Computed values

When a neutral Hf vacancy in Hf4GeSi (I422) (24-atom cell, from the pure elements) is calculated with PET-OMAD-S (machine-learned potential), the formation enthalpy is 3.30 eV. We ran DFT-HSE06 on a neutral missing sulfur atom (VS) (site 1 of 5) in monoclinic ordered PbS<sub>0.9</sub>Se<sub>0.1</sub> (C2/m) (40-atom supercell, referenced to the pure elements) and found that its formation enthalpy is 2.25 eV. When a neutral missing lanthanum atom (VLa) in rhombohedral CaLaPTe (R3m) (28-atom supercell, referenced to the pure elements) is calculated with DFT-r2SCAN, the formation enthalpy is 7.74 eV. We ran DFT-r2SCAN on a neutral missing carbon atom (VC) (next to 1 Hf, 3 Nb and 2 Ta) in monoclinic C<sub>5</sub>HfNb<sub>2</sub>Ta<sub>2</sub> (C2/m) (30-atom supercell, referenced to the pure elements) and found that its formation enthalpy is 0.70 eV. We ran PET-OMAD-S (machine-learned potential) on a neutral missing tungsten atom (VW) (site 2 of 2) in hexagonal N<sub>5</sub>TaW<sub>4</sub> (P-6m2) (40-atom supercell, referenced to the pure elements) and found that its formation enthalpy is -2.40 eV. When a neutral Nb interstitial in Ta4Nb2C3 (P31m) (27-atom cell, from the pure elements) is calculated with DFT-PBEsol, the formation enthalpy is 7.19 eV. When neutral hydrogen at an interstitial site (H<sub>i</sub>) in orthorhombic ordered Sn<sub>0.5</sub>Si<sub>0.5</sub>O<sub>2</sub> (Cmmm) (24-atom supercell, referenced to the pure elements) is calculated with DFT-HSE06 (remark: doubtful: it includes the strain energy of another functional's geometry), the formation enthalpy is 2.44 eV. We ran r²SCAN+SOC on a neutral Ta vacancy in Ta4CuGa (I422) (24-atom cell, from the pure elements) (remark: doubtful: it includes the strain energy of another functional's geometry) and found that its formation enthalpy is 3.79 eV. We ran DFT-r2SCAN on a neutral missing antimony atom (VSb) (next to 4 Al) in monoclinic Al<sub>3</sub>As<sub>4</sub>In<sub>3</sub>Sb<sub>2</sub> (Cm) (36-atom supercell, referenced to the pure elements) (remark: doubtful) and found that its formation enthalpy is 3.57 eV. When a neutral missing indium atom (VIn) in hexagonal Hf<sub>6</sub>In<sub>2</sub>Pd (P-62m) (27-atom supercell, referenced to the pure elements) is calculated with DFT-PBEsol, the formation enthalpy is 2.56 eV. When neutral antisite palladium on the gallium sublattice (PdGa) in tetragonal GaPd<sub>6</sub>Zr (P4/mmm) (32-atom supercell, referenced to the pure elements) is calculated with DFT-HSE06 (remark: doubtful: it includes the strain energy of another functional's geometry), the formation enthalpy is 2.58 eV. We ran PET-OMAD-S (machine-learned potential) on a neutral missing platinum atom (VPt) in tetragonal Ge<sub>2</sub>PtZr<sub>2</sub> (P4/mbm) (30-atom supercell, referenced to the pure elements) and found that its formation enthalpy is 2.25 eV. We ran LAK on neutral antisite silicon on the tin sublattice (SiSn) in tetragonal ordered Sn<sub>0.2</sub>Si<sub>0.8</sub> (I-4m2) (Sn-rich environment, 30 atoms per supercell) (remark: doubtful: it includes the strain energy of another functional's geometry) and found that its formation enthalpy is -0.91 eV. We ran DFT-HSE06 on a neutral Si-on-Bi antisite (site 2 of 2) in La8SiBi5 (I-4) (28-atom cell, from the pure elements) (remark: doubtful: it includes the strain energy of another functional's geometry) and found that its formation enthalpy is 0.95 eV. We ran DFT-PBEsol on a neutral missing gallium atom (VGa) (site 2 of 2) in orthorhombic ordered Ga<sub>0.5</sub>Al<sub>0.5</sub>P (Pmm2) (48-atom supercell, referenced to the pure elements) (remark: doubtful) and found that its formation enthalpy is 4.58 eV. We ran SevenNet-0 (machine-learned potential) on a neutral missing lithium atom (VLi) in argyrodite ClLi<sub>6</sub>O<sub>5</sub>P (52-atom supercell, referenced to the pure elements) and found that its formation enthalpy is 3.81 eV. When neutral antisite molybdenum on the hafnium sublattice (MoHf) in monoclinic HfMoSi<sub>6</sub>Ti (P2) (36-atom supercell, referenced to the pure elements) is calculated with DFT-HSE06 (remark: doubtful: it includes the strain energy of another functional's geometry), the formation enthalpy is -0.02 eV. When a neutral missing palladium atom (VPd) (site 4 of 4) in tetragonal Pd<sub>9</sub>Sb<sub>2</sub>Zr (P4/mmm) (24-atom supercell, referenced to the pure elements) is calculated with AM05 (remark: doubtful: it includes the strain energy of another functional's geometry), the formation enthalpy is 1.85 eV. We ran DFT-r2SCAN on a neutral missing zirconium atom (VZr) (site 1 of 4) in monoclinic CN<sub>4</sub>NbZr<sub>4</sub> (Cm) (30-atom supercell, referenced to the pure elements) and found that its formation enthalpy is 3.02 eV. When neutral antisite gallium on the indium sublattice (GaIn) (next to 9 In and 2 Sn) in monoclinic GaIn<sub>6</sub>Sn<sub>2</sub> (C2/m) (27-atom supercell, referenced to the pure elements) is calculated with DFT-r2SCAN, the formation enthalpy is 0.29 eV. We ran vdW-DF3-opt2 on a neutral Ta vacancy (site 2 of 2) in Ta2W2SSe7 (P3m1) (48-atom cell, from the pure elements) (remark: doubtful: it includes the strain energy of another functional's geometry) and found that its formation enthalpy is 3.67 eV. We ran r²SCAN+D3(BJ) on a neutral Ga vacancy (site 5 of 8) in Ga8TeSe5S2 (Pm) (32-atom cell, from the pure elements) and found that its formation enthalpy is 2.68 eV. We ran DFT-HSE06 on neutral oxygen at an interstitial site (O<sub>i</sub>) in rhombohedral GeMn<sub>2</sub>Ni<sub>3</sub> (R-3m) (24-atom supercell, referenced to the pure elements) (remark: doubtful: it includes the strain energy of another functional's geometry) and found that its formation enthalpy is -0.16 eV. We ran r²SCAN+rVV10 on a neutral missing titanium atom (VTi) (site 1 of 3) in tetragonal CoCu<sub>3</sub>Ti<sub>4</sub> (I4mm) (32-atom supercell, referenced to the pure elements) and found that its formation enthalpy is 3.56 eV. When a neutral missing copper atom (VCu) in orthorhombic CuGaO<sub>4</sub>Si (I2<sub>1</sub>2<sub>1</sub>2<sub>1</sub>) (28-atom supercell, referenced to the pure elements) is calculated with DFT-PBEsol, the formation enthalpy is -0.52 eV. We ran DFT-r2SCAN on a neutral missing barium atom (VBa) in orthorhombic BaLaNO (Pmc2<sub>1</sub>) (32-atom supercell, referenced to the pure elements) (remark: doubtful: it relaxed to a cell whose proportions differ from the given one's by over 8%) and found that its formation enthalpy is 5.03 eV. We ran DFT-PBEsol on a neutral missing phosphorus atom (VP) (site 3 of 3) in triclinic Al<sub>3</sub>As<sub>4</sub>In<sub>4</sub>P<sub>3</sub> (P1) (42-atom supercell, referenced to the pure elements) (remark: doubtful) and found that its formation enthalpy is 2.46 eV. When a neutral missing gold atom (VAu) in tetragonal AuCuPtTi (I-4m2) (32-atom supercell, referenced to the pure elements) is calculated with PET-OMat-S (machine-learned potential), the formation enthalpy is 1.34 eV. We ran r²SCAN+rVV10 on a neutral Li interstitial in La2ScFeO6 (P-1) (30-atom cell, from the pure elements) (remark: not the ground state; doubtful: it includes the strain energy of another functional's geometry) and found that its formation enthalpy is 1.73 eV. When neutral hydrogen at an interstitial site (H<sub>i</sub>) in cubic F<sub>6</sub>InLa (Fm-3m) (32-atom supercell, referenced to the pure elements) is calculated with DFT (LDA) (remark: doubtful: it includes the strain energy of another functional's geometry), the formation enthalpy is 2.26 eV. When a neutral La vacancy in LaScSn6 (P4/mmm) (32-atom cell, from the pure elements) is calculated with DFT-HSE06 (remark: doubtful: it includes the strain energy of another functional's geometry), the formation enthalpy is 2.57 eV. We ran SOGGA on a neutral V vacancy in VTaO4 (I-4m2) (30-atom cell, from the pure elements) (remark: doubtful: it includes the strain energy of another functional's geometry) and found that its formation enthalpy is 1.80 eV.